Calculated properties

[r2SCAN+rVV10] borophosphosilicate glass with three B and two P to 14 Si (modelled as Si28B6P4O75), reaction P-O + HCl → P-Cl + H-O of one molecule with one P-O bond, at one 1.56 Å bond picked as typical, with the attacked P bonded to 4 O, and the leaving O to 1 P and 1 Si at an angle of 138° to the bond, with the molecule beside it, before it reacts (remark: the glass is a bond-switching model): P(attacked)–O(leaving) distance = 1.56 Å, distance between the attacked P and the Cl of the molecule = 6.10 Å, distance between the Cl of the molecule and the transferred H = 1.29 Å, distance of the transferred hydrogen atom from the leaving oxygen atom = 4.21 Å